Calculated properties

crystal	space group	theory	remark	mixing enthalpy with respect to Cmmm SrMg2AsP and Cmmm CaMg2AsP [meV/atom]
ordered Sr0.5Ca0.5Mg2AsP	#65	WC	doubtful: it includes the strain energy of another functional's geometry	1.396